Simulation summary

LDA run on PbSiAs2 [R3m, rhombohedral] (remark: doubtful: it includes the strain energy of another functional's geometry) finished: formation energy per atom = 0.14 eV per atom
PET-OMat-S (machine-learned potential) run on Zn5S3Se2 [R3m] finished: formation energy per atom = -0.76 eV per atom
PBE run on CuGaS2 [R3m] finished: formation energy per atom = -0.40 eV per atom
LDA run on cadmium sulfide CdS [P-6m2, hexagonal] finished: formation energy per atom = -0.39 eV per atom; vs experiment: CdS (ZnS type): formation enthalpy -162 kJ/mol, or -0.84 eV/atom
PBE+D3(BJ) run on NbPCl [P-6m2] finished: formation energy per atom = -0.59 eV per atom
PBE+D3(BJ) run on 4H-SiC, initially P63mc, polymorph 1 (remark: doubtful: it includes the strain energy of another functional's geometry) finished: formation energy per atom = -0.30 eV per atom; vs experiment: formation enthalpy -66.6 kJ/mol, or -0.345 eV/atom (4H)
PBEsol run on Co9Ag2Cu intermetallic [Pm, monoclinic] finished: formation energy per atom = 0.21 eV per atom
optB88-vdW run on tungsten molybdenum rhenium sulfide WMo2ReS8 [P-6m2, hexagonal] finished: formation energy per atom = -0.92 eV per atom